Calculated properties

| compound | symmetry | functional | volume per atom [Å3/atom] |
|---|---|---|---|
| FeCu7 | I4/mmm | DFT (PBEsol) | 11.5 |